{"formula": "free-standing GeO2(110) thin film (rutile, P42/mnm, 6 cation layers)", "case": "(2×1) surface supercell, unpassivated, 2 Al_Ge + 1 V_O per 36 Å², dopants in the top cation layer", "xc": "r2SCAN on r2SCAN+rVV10 geometries", "remark": "the same calculation in r2SCAN+rVV10 missed its lab check", "E_seg (referenced to the film center, negative if favorable) [eV per Al]": -0.484}
{"formula": "bare AlN(10-10)", "case": "etch step CF3I(g) → CF2 (on 1 Al) + F (on 1 Al) + I (on 1 Al), where the CF2 is held only through its F, with no bond from its C to the surface (CF3I breaking its C-I bond), 0.93 nm² cell", "xc": "r2SCAN+rVV10", "remark": "not checked against measurements; a far lower form of the product probably exists", "relative energy of the product (separated reactants = 0) [eV]": -1.22}
{"formula": "amorphous multicomponent oxide with In, Ga and Zn cations in a mole ratio of 1:1:4", "case": "Zn atom (bonded to 5 O; to 4 O without the defect; 2.43 Å from the defect) at interstitial H (charge +1; as a hydroxyl; nearest metals Zn at 2.4 Å, Zn at 2.4 Å, Zn at 2.5 Å, Zn at 2.7 Å and In at 2.7 Å)", "xc": "LAK on r2SCAN geometries", "remark": "such values missed their lab check; a learned potential made the glass", "⁶⁷Zn quadrupole coupling constant (C_Q) [MHz]": 15.9}
{"formula": "α-cristobalite SiO2(101) surface with a single-silanol density of 4.9 nm⁻²", "case": "reaction O-H* + SbBr3 → O-SbBr2* + HBr (first ligand exchange), surface supercell of 1.63 nm²", "xc": "RPBE//r2SCAN+rVV10", "remark": "not checked against measurements", "precursor-state adsorption energy before reaction (negative = bound) [eV]": 0.12, "energy of the separated products relative to the separated reactants [eV]": 0.77, "reaction energy from separated reactants to separated products, best site found [eV]": 0.68, "reaction energy from separated reactants to adsorbed products, before desorption [eV]": 0.66, "E_des (product) [eV]": 0.11}